Computed values

a shorted capacitor of polar (Pca21) Hf0.5Zr0.5O2 (001) between Ti-ended TiN(111) electrodes, 8 cation planes thick, ordered alloy, rock-salt TiN strained to fit the film, abrupt single-domain model, polarization counted from cubic fluorite, with Zr in place of all the outermost cations at its top interface, polarized away from the top interface, planes counted from the interface that the polarization points away from by r2SCAN+rVV10 (remark: not checked against measurements; the film became distorted at an interface) → local density of states at the Fermi energy in cation plane 7 0.062 per eV per cation, local density of states at the Fermi energy in cation plane 8 0.33 per eV per cation